According to r2SCAN+rVV10, the reaction Si-N + H2 → Si-H + H-N of one molecule with one Si-N bond in non-crystalline Hf₂Si₂O₅N₂ (at one 1.78 Å bond picked for a low product, with the attacked Si bonded to 3 O and 1 N, and the leaving N to 3 Si at angles of 116° and 120° to the bond, with the molecule beside it, before it reacts) (remark: a learned potential made the glass) has a distance between the attacked Si and the leaving N of 1.80 Å, a r(Si_attacked–H_mol) for the molecule's attacking atom of 2.44 Å, a r(attacking H···transferred H) of 0.74 Å and a distance between the leaving N and the transferred H of 2.27 Å.